DFT results

La₂Mg₁₅In₂ (R3̄m, no. 166) was studied in DFT-r2SCAN, where its wavelength (dip in reflectance) equals 490 nm and its reflectance (dip in reflectance) equals 69 %.
Within DFT-r2SCAN, Ni₂SnTe (P6̄m2, no. 187) is found to have a mean Bader charge (Ni) of -0.17 e, a mean Bader charge (Sn) of 0.53 e and a mean Bader charge (Te) of -0.18 e.
Within DFT-r2SCAN, Rb₃Na₂GaF₉ (P3̄m1, no. 164) is found to have an electrons per atom (filled shells, F 2p) of 5.7 and a band centre from the Fermi level (filled shells, F 2p) of -1.19 eV.
PbTiO4 (I41md) was studied in DFT-r2SCAN, where its mean Bader charge (Pb) equals 2.22 e, its mean Bader charge (Ti) equals 2.39 e and its mean Bader charge (O) equals -1.15 e.
Within DFT-r2SCAN, La₂Ni₃GaSn₄ (P4̄m2, no. 115) is found to have a colour CIELAB (L*) of 74, a colour CIELAB (a*) of 1, a colour CIELAB (b*) of 2 and a colour CIELAB (C*) of 2.
Within DFT-HSE06, KCd₂GaO₄ (I4̄2m, no. 121) is found to have a computed band gap of 2.38 eV.
Measurements on SnSe2 (trigonal, P-3m1) find an electron mass of 2.9 m_e (density-of-states). SnSe2 (R-3m) was studied in r2SCAN+rVV10, where its mean electron mass equals 0.34 m_e.
Rb₂NaTlBr₄ (P2/m, no. 10) was studied in r2SCAN+rVV10 shifted to the HSE06 gap, where its onset of direct absorption at 1 per μm equals 4.56 eV, its computed onset above band gap equals 0.22 eV, its onset of direct absorption at 10 per μm equals 5.07 eV, its direct absorption at 589 nm equals 0.00 per μm and its efficiency of an ideal solar cell 0.5 μm thick by direct absorption equals 0.0 %.
Within DFT-HSE06, Mn₅Nb(PO₄)₆ (P1, no. 1) is found to have a computed band gap of 2.79 eV.
La₅GaTe₈ (I4̄, no. 82) was studied in r2SCAN+rVV10, where its electron mass (in the ab plane) equals 0.59 m_e and its electron mass (along c) equals 0.88 m_e.
Cs₃K₃HgF₈ (R3̄m, no. 166) was studied in DFT-r2SCAN, where its electron mass (in the ab plane) equals 0.93 m_e and its electron mass (along c) equals 0.88 m_e.
Within DFT-r2SCAN, CrMnB₃ (Cmcm, no. 63) is found to have an energy of formation of -0.40 eV/atom.
Within DFT-r2SCAN, Ti₄NbNi (P4/mmm, no. 123) is found to have an interband ε2 (0.5 eV) of 81, an interband ε2 (0.75 eV) of 56, an interband ε2 (1 eV) of 49, an interband ε2 (1.25 eV) of 42, an interband ε2 (1.5 eV) of 33 and an interband ε2 (2 eV) of 23.
C₄H₆N₂O₄ (P1̄, no. 2) was studied in r2SCAN+rVV10, where its gap slope with pressure equals -54.8 meV/GPa, its computed gap slope with log volume equals 0.99 eV, its computed least direct gap slope with log volume equals 0.89 eV and its hydrostatic bulk modulus equals 18.1 GPa.
Y2Cr3O12 (Fddd) was studied in DFT-r2SCAN, where its electron mass (along a) equals 1.3 m_e, its electron mass (along b) equals 1.4 m_e and its electron mass (along c) equals 1.6 m_e.
Within DFT-r2SCAN, Ba₆Ga₅N (R3̄c, no. 167) is found to have a mean Bader basin volume (Ba) of 31.6 Å³, a mean Bader basin volume (Ga) of 33.9 Å³ and a mean Bader basin volume (N) of 19.5 Å³.
Within DFT-r2SCAN, K2TiOs3O12 (C2) is found to have a computed least direct gap of 0.07 eV and a computed band gap with spin-orbit coupling of 0.00 eV.
Rb₃SrCe₂O₆ (C2/m, no. 12) was studied in r2SCAN+U, where its magnetisation equals 0.052 T and its spin polarisation at Fermi level equals 100 %.
Cs₂Pa₃IrO₁₂ (C2/m, no. 12) was studied in DFT-r2SCAN, where its field gradient Vzz (Cs) equals 0.49 ×10²¹ V/m², its field gradient's asymmetry (Cs) equals 0.07, its quadrupole coupling size (Cs) equals 0.041 MHz and its highest NQR line (Cs) equals 0.009 MHz.
ordered Cs₀.₅Rb₀.₅InI₄ (R3̄, no. 148) was studied in r2SCAN+rVV10, where its hole mass (in the ab plane) equals 4.5 m_e and its hole mass (along c) equals 4.3 m_e.
Within DFT-r2SCAN, Sr₂MgCu₃Sn₄ (P4̄m2, no. 115) is found to have a states at the Fermi level per eV per atom of its element (Sr 4d) of 0.30, a states at the Fermi level per eV per atom of its element (Cu 3d) of 0.13, a states at the Fermi level per eV per atom of its element (Sn 5s) of 0.051 and a states at the Fermi level per eV per atom of its element (Sn 5p) of 0.55.
Within DFT-HSE06, Sr₂CmSbO₆ (P2₁/c, no. 14) is found to have a computed band gap of 4.30 eV.
SrPd₂F₈ (C2/m, no. 12) was studied in DFT-r2SCAN, where its elastic constant (C44) equals 18.2 GPa, its elastic constant (C55) equals 14.7 GPa, its elastic constant (C66) equals 6.5 GPa, its elastic constant (C15) equals -19.7 GPa, its elastic constant (C25) equals 8.2 GPa and its elastic constant (C35) equals -13.7 GPa.
As measured, CaTiO3 (Pnma) has a band gap of 3.6 eV (approximate). Within DFT-r2SCAN, CaTiO₃ (P4mm, no. 99) is found to have a computed band gap of 2.62 eV.
Within r2SCAN+rVV10, KMnThSe4 (P21/m) is found to have an energy above hull of 77 meV/atom, a cohesive energy of 4.52 eV/atom, a density of 5.56 g/cm³ and a formation energy with spin-orbit coupling of -1.445 eV/atom.
Y3Ru2Ga9 (Immm) was studied in DFT-r2SCAN, where its energy of formation equals -0.64 eV/atom.
ScHf (R-3m) was studied in DFT-r2SCAN, where its sizes of spin moments (with spin-orbit coupling, Sc) equals 0.40 μB.
Within DFT-r2SCAN, Y₃Pd₄Ga₂ (C2/m, no. 12) is found to have an elastic constant (C46) of -6.2 GPa.
Cu₄AgAu₅ (P4/mmm, no. 123) was studied in DFT-r2SCAN, where its permittivity at 633 nm (ε1) equals -10 and its permittivity at 633 nm (ε2) equals 6.3.
LaGeSe₃ (P2₁/c, no. 14) was studied in r2SCAN+rVV10 shifted to the HSE06 gap, where its refractive index at long wavelengths equals 2.76, its electronic permittivity equals 7.62, its refractive index at 589 nm equals 3.02, its birefringence at long wavelengths equals 0.040, its birefringence at 589 nm equals 0.075 and its onset of direct absorption at 1 per μm equals 2.59 eV.
Within DFT-r2SCAN, Y₄Au₃Ge (Pmm2, no. 25) is found to have an energy of formation of -0.95 eV/atom.
Sc2HfIr3Ge3 (Amm2) was studied in DFT-r2SCAN, where its electrons per atom (filled shells, Sc 3d) equals 1.9, its band centre from the Fermi level (filled shells, Sc 3d) equals -2.49 eV, its electrons per atom (filled shells, Hf 5d) equals 3.0, its band centre from the Fermi level (filled shells, Hf 5d) equals -3.01 eV, its electrons per atom (filled shells, Ir 5d) equals 8.0 and its band centre from the Fermi level (filled shells, Ir 5d) equals -3.28 eV.